First-principles data

Formula; Symmetry; Case; Theory; Remark; Result
Sc6Zn6In2Sn; C2/m; -; SevenNet-l3i5 (machine-learned potential); -; lowest optical phonon at the zone centre (negative if imaginary) 38.89 cm⁻¹
FeCo8; I4/mmm; -; HSE; doubtful: it includes the strain energy of another functional's geometry; energy of formation -0.1 eV per atom
ScCu2O4; I41/a; -; MACE-MPA-0 (machine-learned potential); -; lowest optical phonon at the zone centre (negative if imaginary) 160.8 cm⁻¹
Ag2Pb3; P6_3/mmc; -; GGA-PBEsol; -; volume 26 Å³ per atom
Ca5Ag4Al; P4/mmm; -; DFT-LDA; doubtful: it includes the strain energy of another functional's geometry; energy of formation -0.3 eV per atom
Ga4SbAs3; Cm; -; N12; -; energy of formation -0.2 eV per atom
PbGe4SiN8; I-4; -1.6% axial strain in the [001] direction; r²SCAN; -; calculated smallest direct gap 1.716 eV
Sn3Se2Te; P-3m1; P-3m1 starting geometry; r2SCAN+rVV10; -; "lattice constant a 4.325 Å; lattice constant c 10.54 Å; density 6.242 g/cm³; mean distance to the nearest neighbour 3.031 Å; shortest distance from Sn to another atom 3.009 Å"
MgCoPb; P4/nmm; -; PET-OMat-S (machine-learned potential); without LO-TO splitting; top optical phonon 253 cm⁻¹
PuPd2Si2; I4/mmm; -; PET-OMat-S (machine-learned potential); -; volume 17 Å³ per atom
Cd2Pb3S3Se2; Imm2; -; DFT-LDA; -; hole mass (harmonic mean over directions) 1.629 m_e
AlInPSb; Pm; -; MACE-MPA-0 (machine-learned potential); -; elastic Debye temperature 261.6 K